Benchmark for NdS (Fm-3m)

### Formation energy
| source | value | notes |
|---|---|---|
| DFT-PBE | -2.028 eV/atom | calculated |
| DFT-r2SCAN | -2.316 eV/atom | calculated |
| measured | -111 kcal/mol, or -2.41 eV/atom | formation enthalpy, 298 K |
| measured | -451.87 kJ/mol, or -2.3417 eV/atom | formation enthalpy, 298 K |
| measured | -464.84 kJ/mol, or -2.4089 eV/atom | formation enthalpy, 298 K |
| measured | -464 kJ/mol, or -2.4 eV/atom | formation enthalpy, 298 K, solution calorimetry |

### Band gap
| source | value | notes |
|---|---|---|
| DFT-HSE06 | 0.00 eV | calculated |
| DFT-r2SCAN | 0.00 eV | calculated |
| DFT (LDA) | 0.00 eV | calculated |
| PBEsol+U | 0.00 eV | calculated |
| PBE+U | 0.00 eV | calculated |
| DFT-PBEsol | 0.00 eV | calculated |
| SCAN | 0.00 eV | calculated |
| DFT-PBE | 0.00 eV | calculated |
| LDA (VWN) | 0.00 eV | calculated |
| AM05+SOC | 0.00 eV | calculated |
| measured | 0 eV | NaCl type, a metal, no gap |

### Density
| source | value | notes |
|---|---|---|
| DFT-r2SCAN | 6.15 g/cm³ | calculated |
| DFT-PBE | 6.055 g/cm³ | calculated |
| measured | 6.24 g/cm³ | cubic |
| measured | 6.36 g/cm³ | cubic |